First-principles data

Q: What does r²SCAN give for a Sb dopant on a Te site (site 1 of 6) in CdHgTe3Zn in P1, triclinic (substitution level 1/18)?
A: The calculated widest gap in the density of states around E_F is 0.769 eV and the calculated HOMO-LUMO energy gap ΔE_HL is 0.000 eV.